First-principles data

CaYPdAg [F-43m]
functional: rev-vdW-DF2
atomic volume: 22.5 Å³ per atom

YNiB2 [Amm2], at 2 GPa
functional: MACE-MPA-0 (machine-learned potential)
atomic volume: 13.4 Å³ per atom